Compound & Space group & Functional & Result \\
\hline
Ca5SiSb2 & R-3m & DFT (r2SCAN) & net magnetic moment μ 0.0 Bohr magnetons per atom \\
CsRbPoF6 & F-43m & DFT (r2SCAN) & E_f -2.7 eV per atom \\
Ba(SCN)Cl & P21/m & hybrid DFT (HSE06) & calculated band-gap energy 5.2 eV \\
V3F10 & C2/m & r2SCAN+U & maximum local moment m_max 1.54 μB; magnetization 0.33 T; energy change from FM to the most stable non-FM ordering 1 meV per magnetic atom \\